## bilayer of HfSSe (S-Hf-Se from the bottom) in AbC CaB stacking, stacking notation starts at the bottom, capitals mark anions
rev-vdW-DF2 results
remark: not checked against measurements; sensitive to the choice of valence shells
relative energy with respect to AbC AbC stacking: 79.13 meV per unit cell
vertical distance between the nearest atomic planes of adjacent layers: 3.571 angstrom

## ZrSSe (Se-Zr-S from the bottom) on HfSe2 bilayer in AbC BcA stacking, stacking listed bottom to top, anions in uppercase, layers strained to a common in-plane lattice constant
HSE06-D3(BJ) on r2SCAN+rVV10 geometries results
remark: not checked against measurements; sensitive to the layer spacing, which this method didn't relax
relative energy with respect to AbC AbC stacking: 41.90 meV per unit cell

## a parallel bilayer of CdI2 midway between AbC AbC and AbC BcA stacking, sites lettered from the bottom, anions in capitals
rev-vdW-DF2 results
remark: not checked against measurements; sensitive to the choice of valence shells
relative energy with respect to AbC AbC stacking: 18.96 meV per unit cell
vertical distance between the nearest atomic planes of adjacent layers: 3.563 angstrom

## parallel bilayer of GeI2 with its upper layer shifted 7/12 of the cell's long diagonal from AbC CaB stacking, in-plane positions lettered from the bottom up, anions as capitals, AbC AbC corresponds to 1/3
r2SCAN+rVV10 results
remark: not checked against measurements
relative energy with respect to AbC AbC stacking: 11.76 meV per unit cell
vertical distance between the nearest atomic planes of adjacent layers: 3.558 angstrom

## ZrSSe (Se-Zr-S from the bottom) on SnS2 bilayer in AbC BcA stacking, stacking listed bottom to top, anions in uppercase, layers strained to a common in-plane lattice constant
LDA results
remark: not checked against measurements
relative energy with respect to AbC AbC stacking: 29.33 meV per unit cell
vertical distance between the nearest atomic planes of adjacent layers: 2.908 angstrom
electrostatic potential difference (vacuum above minus vacuum below): 161.0 mV
rigid-layer shear mode frequency: 15.6 1/cm
layer-breathing mode (LBM) frequency for rigid layers: 36.4 1/cm

## parallel bilayer of MgCl2 on SnS2 with its upper layer shifted 7/12 of the cell's long diagonal from AbC CaB stacking, heterostructure strained to a common lattice, labels start at the bottom plane, capital letters mark anions, AbC AbC stacking sits at 1/3
r2SCAN+rVV10 results
remark: not checked against measurements
relative energy with respect to AbC AbC stacking: 6.28 meV per unit cell
vertical distance between the nearest atomic planes of adjacent layers: 3.209 angstrom
electrostatic potential difference (vacuum above minus vacuum below): 73.8 mV

## a bilayer of BiTeI (Te-Bi-I from the bottom) in AbC CaB stacking, sites lettered from the bottom, anions in capitals
optB86b-vdW results
remark: not checked against measurements; sensitive to the choice of valence shells
relative energy with respect to AbC AbC stacking: 99.31 meV per unit cell
vertical distance between the nearest atomic planes of adjacent layers: 3.970 angstrom

## PtSSe (S/Pt/Se, bottom to top) atop monolayer SnS2, AbC CaB stacking, stacking listed bottom to top, anions in uppercase, layers strained to a common in-plane lattice constant
optB86b-vdW results
remark: not checked against measurements; sensitive to the choice of valence shells
relative energy with respect to AbC AbC stacking: 105.20 meV per unit cell
vertical distance between the nearest atomic planes of adjacent layers: 3.613 angstrom

## AbC BcA-stacked parallel bilayer of CaBr2 with the CdI2 layer structure, stacking notation starts at the bottom, capitals mark anions
HSE06-D3(BJ) on r2SCAN+rVV10 geometries results
remark: not checked against measurements; sensitive to the layer spacing, which this method didn't relax
relative energy with respect to AbC AbC stacking: -1.12 meV per unit cell

## SnSSe (S/Sn/Se, bottom to top) atop monolayer SnSe2, AbC CaB stacking, stacking listed bottom to top, anions in uppercase, layers strained to a common in-plane lattice constant
rev-vdW-DF2 results
remark: not checked against measurements; sensitive to the choice of valence shells
relative energy with respect to AbC AbC stacking: 99.95 meV per unit cell
vertical distance between the nearest atomic planes of adjacent layers: 3.702 angstrom

## a bilayer of PtSSe (Se-Pt-S from the bottom) on HfS2 in AbC CaB stacking, sites lettered from the bottom, anions in capitals, strained to a common lattice
rev-vdW-DF2 results
remark: not checked against measurements; sensitive to the choice of valence shells
relative energy with respect to AbC AbC stacking: 79.76 meV per unit cell
vertical distance between the nearest atomic planes of adjacent layers: 3.614 angstrom

## MgCl2 stacked on HfS2 in parallel orientation, AbC CaB registry, stacking listed bottom to top, anions in uppercase, layers strained to a common in-plane lattice constant
LDA results
remark: not checked against measurements
relative energy with respect to AbC AbC stacking: 46.24 meV per unit cell
vertical distance between the nearest atomic planes of adjacent layers: 3.515 angstrom
electrostatic potential difference (vacuum above minus vacuum below): 119.3 mV

## bilayer of BiTeCl (Cl-Bi-Te from the bottom) on BiTeCl (Te-Bi-Cl from the bottom) midway between AbC AbC and AbC BcA stacking, stacking notation starts at the bottom, capitals mark anions
LDA results
remark: not checked against measurements
relative energy with respect to AbC AbC stacking: 16.45 meV per unit cell
vertical distance between the nearest atomic planes of adjacent layers: 2.747 angstrom

## a parallel bilayer of MgCl2 with its upper layer shifted 1/6 of the cell's long diagonal from AbC CaB stacking, sites lettered from the bottom, anions in capitals, AbC AbC is at 1/3
r2SCAN+rVV10 results
remark: not checked against measurements
relative energy with respect to AbC AbC stacking: 28.86 meV per unit cell
vertical distance between the nearest atomic planes of adjacent layers: 3.454 angstrom

## bilayer of PtSSe (Se-Pt-S from the bottom) on PtSSe (S-Pt-Se from the bottom) in AbC CaB stacking, stacking notation starts at the bottom, capitals mark anions
rev-vdW-DF2 results
remark: not checked against measurements; sensitive to the choice of valence shells
relative energy with respect to AbC AbC stacking: 92.57 meV per unit cell
vertical distance between the nearest atomic planes of adjacent layers: 3.737 angstrom

## ZrSSe-on-ZrSe2 bilayer with the ZrSSe layer ordered Se-Zr-S upward, in the intermediate stacking midway between AbC AbC and AbC BcA, stacking listed bottom to top, anions in uppercase, layers strained to a common in-plane lattice constant
optB86b-vdW results
remark: not checked against measurements; sensitive to the choice of valence shells
relative energy with respect to AbC AbC stacking: 34.20 meV per unit cell
vertical distance between the nearest atomic planes of adjacent layers: 3.160 angstrom